First-principles data

r2SCAN predicts that an O atom (neighbours In at 2.12 Å (which has 5 O), In at 2.13 Å (6 O), In at 2.22 Å (4 O), In at 2.52 Å (6 O); 3.56 Å from the defect) at an O vacancy holding one H (charge -1; as H on metal; the missing O was bonded to 3 In; nearest metals In at 1.8 Å, In at 2.2 Å, In at 2.2 Å, In at 2.9 Å and In at 3.6 Å) in In-Ga-Zn oxide (amorphous, 10:1:1 metal atomic ratio) (remark: such values missed their lab check; a learned potential made the glass; it may ionize in a larger cell; metals trap two of the electrons, and in HSE06 such forms are almost never as stable as charge +1) has a quadrupole coupling C_Q of ¹⁷O of 1.86 MHz and a field-gradient asymmetry η of 0.52.

LDA predicts that monoclinic (P21/c) Hf0.5Zr0.5O2 with La on 6.25% of the cation sites and H on 3.12% of the anion sites (stress-free, one quasi-random Hf15Zr15La2O62H2 cell) (remark: not checked against measurements) has a shortest edge of the pseudocubic cell of 5.096 Å, a middle edge of the pseudocubic cell of 5.190 Å and a longest edge of the pseudocubic cell of 5.237 Å.

r2SCAN+rVV10//rev-vdW-DF2 predicts that Ni(dmap)2 adsorbed on Al/Ni-terminated NiAl(110) precovered with 4.9 C2H5 per nm² (1.64 nm² cell, dmap: 1-dimethylamino-2-propoxide) (remark: the same calculation in rev-vdW-DF2 missed its lab check on clean surfaces; it binds differently on the clean surface) has a change in adsorption energy from the clean surface (positive if weaker) of 1.68 eV.

LC-ωPBE-D3(BJ)/SMD//B3LYP-D4 gives H3PO4-induced Si–O bond scission in Si(CH3)F2–OSiH3 (low-k OSG cluster model) in water (plus 3 explicit H2O, etchant conc. 1 M, proceeding associatively) (remark: this method missed its lab check) a Gibbs energy barrier at 25 °C (largest rise from the reactants or any minimum reached first) of 64.8 kJ/mol and a log10 of the Eyring rate per bond in s⁻¹ (25 °C, 1 mol/L of etchant) of 1.4.

HSE06 (partly with r2SCAN force constants) + T-matrix predicts that boron substituting for gallium in corundum-type gallium oxide (charge q = 0, with off-site relaxation of B) (remark: not checked against measurements; the change in the bonds probably reaches beyond the atoms calculated) has a lowest resonant phonon-scattering frequency (sharp or broad, from the scattering phase shifts) of 3.2 THz.

rev-vdW-DF2 gives the reaction SiH2I2* → SiH2I* + I* on Si-terminated Mo3Si(110) precovered with 7.4 Br per nm² (1.35 nm² cell) (remark: this method missed its lab check on clean surfaces' barriers; the layer rearranges into a higher form than its reference, and a lower one may exist; it binds differently on the clean surface) an energy of the transition state less that on the clean surface, both relative to the gas of 2.93 eV.

LDA gives layered hexagonal (held flat) AlN with Zn on 8.33% of the cation sites and Ti on 8.33% of the cation sites (clamped to the wurtzite phase's (0001) plane at -3% biaxial strain, one quasi-random Al40Zn4Ti4N48 cell) (remark: not checked against measurements) an energy relative to the wurtzite film of 573.8 meV per formula unit.

RPBE//rev-vdW-DF2 predicts that the reaction Ti(C6H6)2(g) + 4 SiH3Cl(g) → TiSi2(s) + C6H6(g) + 2 SiCl2(g) + 3 C2H2(g) + 6 H2(g) (remark: this method missed its lab check, putting depositions too far uphill) has an electronic reaction energy of 7.16 eV, a reaction free energy with each gas at 1 bar (200 °C) of 2.07 eV, a reaction free energy with each gas at 1 bar (300 °C) of 1.12 eV and a reaction free energy with each gas at 1 bar (400 °C) of 0.16 eV.

r2SCAN with semicore states gives an O atom (bonded to 1 In, 1 Ga and 1 Zn at 1.84 to 2.13 Å) in In-Ga-Zn oxide (amorphous, 3:2:1 metal atomic ratio) (pristine structure from quench run 4) (remark: such values missed their lab check; a learned potential made the glass) a quadrupole coupling C_Q of ¹⁷O of 4.30 MHz.

PBEsol gives single-layer α-In2Se3-structured In2Se2Te with atomic planes Se/In/Se/In/Te from the bottom up (the polar form is the one with its fourfold metal below, in a form with sixfold metals and the middle anion off-centre, on its own relaxed lattice) (remark: not checked against measurements; rough, as the gap is nearly or fully closed; the gap closes away from the polar form, so it's sensitive to the k-mesh) an energy relative to the polar form of 27.20 meV per 5-atom cell.

r2SCAN ΔSCF predicts that a carbon–lanthanum defect pair (C_{O}–La_{Zr}) in monoclinic zirconia in No. 14 (charge +3, on the O site with 3 Zr at 2.05 to 2.16 Å, atom: C with 2 O at 1.31 to 1.32 Å and 2 Zr at 2.47 to 2.62 Å, part of the defect) (remark: such values missed their lab check; less sure, as charge may have moved towards the hole) has a core-level C 1s binding-energy shift (relative to interstitial C at charge +4) of -3.37 eV and a final-state (screening) part of the C 1s shift (relative to interstitial C at charge +4) of -0.52 eV.

r2SCAN+rVV10//rev-vdW-DF2 predicts that atomic I adsorbed on Si-terminated tetragonal MoSi2(112) precovered with 1.8 C6H6 per nm² (1.65 nm² cell) (remark: the same calculation in rev-vdW-DF2 missed its lab check on clean surfaces; an adsorbed state may be short-lived) has an adsorption energy (negative if bound) of -2.62 eV.

r2SCAN+rVV10 predicts that one HF molecule in a-SiOₓ (x = 1.75, Si40O70 model) (at one cell's bottleneck, in a ring of 8 Si and 7 O atoms, centred 2.48 Å from the nearest atom of the undisturbed glass, closest contact H to O 1.66 Å, at the transition state) (remark: the glass is a bond-switching model) has a Bader charge of the molecule of -0.04 e, a bond length in the molecule of 0.948 Å, a largest displacement of an atom of the glass of 0.19 Å and a strain energy of the glass of 0.11 eV.

PBEsol ΔSCF on r2SCAN+rVV10 geometries predicts that an N atom (in C11H24HfN3, which has no bond to the surface; bonded to 2 C and Hf; one of 2 alike) of reacted HfCp(NMe2)3 (turned into C11H24HfN3 (with H from the slab, with no bond to the surface)) on fully oxygen-covered TiN(111), with the O adatoms extending the N sublattice and a third of them carrying H (at a coverage of 0.62/nm²) (remark: not checked against measurements; an idealized termination; other products may be lower; the hole is probably overscreened in this small cell; a charge-transfer final state, so the main line may lie higher) has a core-level N 1s binding-energy shift (relative to N bonded to 2 C and Hf in gaseous HfCp(NMe2)3, a mean over 3 such atoms, after adding the adsorbate-free surface's work function) of 0.26 eV.

LC-ωPBE-D3(BJ)/SMD//B3LYP-D4 predicts that the aqueous cleavage of the Sc-O bond of Sc(OH)2(H2O)-OSi(OH)3 (a cluster model of a silicate of Sc) by HF with H3O⁺ (3 further explicit waters, etchant at 1 mol/L, its parts already together, a path on which the metal first binds the new group) (remark: this method missed its lab check; includes the metal's uptake of water; the metal may hold too few waters; forms with a further bridge, which can be much lower, were left out) has a Gibbs energy of the product complex relative to the separated reactants (25 °C) of -121.0 kJ/mol.

PBE0-D3(BJ)//ωB97X-D3(BJ) gives Pt(PF3)3 + HI → PtHI(PF3)3 (gas phase, oxidative addition) (remark: the same calculation in ωB97M-V missed its lab check on transition metals' reaction enthalpies; the path may end in a higher isomer of the product) a reaction enthalpy at 298 K of -77.1 kJ/mol.